Computed values

Crystal & System & Functional & IAO charge on Co [e] & Intrinsic atomic orbital charge on the ethanolamine ligand [e] & Average H2O ligand charge (IAO) [e] & Highest IAO charge on any H atom [e] \\
\hline
aqueous species Co(C$_{2}$H$_{6}$NO)(H$_{2}$O)$_{4}$²⁺ & octahedral, singlet, ligand bound by 1 alcohol O and 1 amine N; ligand, in any protonation state: ethanolamine & ωB97M-V/SMD//B3LYP-D4 with no outer waters & 1.42 & -0.17 & 0.19 & 0.449 \\